First-principles data

pilsenite (Bi4Te3) (R-3m), Mg substituting for Bi (3-fold site), 1 in 16 by DFT (r2SCAN) => calculated gap between filled and empty levels 0.000 eV
Mg$_{2}$CdTeO$_{6}$ (R3, no. 146), neutral v$_\text{Cd}$ defect, 40 atoms per supercell by PBEsol+D3(BJ) => net spin moment of the cell 1.999 μB, largest spin moment on one atom 0.302 μB
InMnI$_{3}$ (C2/m, no. 12), (001)-oriented surface, film thickness 10.6 Å by HSE12 (remark: not the ground state) => largest spin moment on one atom 4.571 μB
Ag$_{4}$Zn$_{5}$Al (P4/mmm, no. 123), (110)-oriented surface, film thickness 3.9 Å by hybrid DFT (HSE06) (remark: doubtful) => density of states within about 0.2 eV of the Fermi level 0.256 states/eV per atom